At the PBEsol level, a CuInP2S6-type monolayer of AgBiP2Se6 at the transition state of uniform reversal with its dipole opposite to the polar form's (up-polarized, external out-of-plane field D/ε0, positive upward, fixed geometry) (remark: not checked against measurements) shows an energy relative to its polar form at 2 V/nm of 50.05 meV per 10-atom cell.